Calculated properties

Mn replacing Ni (site 3 of 3) in CuNiS₂ in P3m1, #156 (1 of 9 replaced) was studied in DFT-PBE, where its density of states within about 0.4 eV of the Fermi energy equals 0.482 states/eV per atom, its DOS spin polarization near EF equals 7.55 % and its maximum site-projected spin moment equals 3.465 Bohr magnetons.
Co₄FeNi in P3m1, #156 (ε_biaxial = +1%, strain plane (0001)) was studied in PW91, where its density of states within about 0.4 eV of the Fermi energy equals 0.972 states/eV per atom, its DOS spin polarization near EF equals -54.11 % and its maximum site-projected spin moment equals 2.454 Bohr magnetons.
C₃Nb₂V in Immm, #71 was studied in DFT-PBEsol, where its density of states within about 0.4 eV of the Fermi energy equals 0.464 states/eV per atom, its Drude plasma energy ħω_p averaged over directions equals 6.264 eV, its mean ρ0 × λ over crystal directions equals 7.608 10⁻¹⁶ Ω m² and its E_mix (ref. NbC and VC, both Fm3̄m) equals 54.65 meV per atom.
Neutral Si on the Ge site in CGeSiSn in P3m1, #156 (36 atoms per supercell) was studied in DFT-PBEsol, where its density of states within about 0.4 eV of the Fermi energy equals 0.096 states/eV per atom.
Within rev-vdW-DF2, Sb replacing Te (next to 3 W) in NbSe₃TeW in Pm, #6 (1 of 4 replaced) (remark: doubtful) is found to have a density of states within about 0.4 eV of the Fermi energy of 0.545 states/eV per atom.
Within DFT-PBEsol, Al replacing Si (next to 3 Co, 6 Ru and 2 Si) in CoRuSi in P6̄2m, #189 (1 of 9 replaced) is found to have a density of states within about 0.4 eV of the Fermi energy of 1.108 states/eV per atom, a DOS spin polarization near EF of -39.41 %, a total spin magnetic moment of the cell of 15.09 Bohr magnetons and a maximum site-projected spin moment of 1.292 Bohr magnetons.
P replacing N (next to 4 Nb and 2 Ta) in N₂NbTa in Pmm2, #25 (1 of 16 replaced) was studied in PW91 (remark: doubtful: the average over energy may be far from the value at the Fermi level itself, and can even change the other way), where its density of states within about 0.4 eV of the Fermi energy equals 0.101 states/eV per atom.
LaSi₄Zr₃ in Pm, #6 (-0.75% biaxial strain in the (001) plane, indexed on the ordered cell) was studied in DFT-r2SCAN, where its density of states within about 0.4 eV of the Fermi energy equals 0.430 states/eV per atom.
HfSi₄TiZr₂ in Pm, #6 was studied in PW91, where its density of states within about 0.4 eV of the Fermi energy equals 0.350 states/eV per atom.
Within DFT-r2SCAN, Fe replacing Mo in MoSi₄Ti₃ in Pmmm, #47 ((010) biaxial strain ε∥ = -1.5% (ordered-cell indexing), 1 of 4 sublattice sites) is found to have a density of states within about 0.4 eV of the Fermi energy of 0.573 states/eV per atom, a DOS spin polarization near EF of 3.17 %, a total spin magnetic moment of the cell of 2.519 Bohr magnetons and a maximum site-projected spin moment of 2.401 Bohr magnetons.
A neutral Ir vacancy in SrIrO3 in Cmcm (30-atom cell) was studied in DFT-PBE, where its density of states within about 0.4 eV of the Fermi energy equals 0.683 states/eV per atom.
AlCo in R3̄m, #166 was studied in DFT-PBE, where its density of states within about 0.4 eV of the Fermi energy equals 0.892 states/eV per atom, its DOS spin polarization near EF equals -28.65 % and its maximum site-projected spin moment equals 0.664 Bohr magnetons.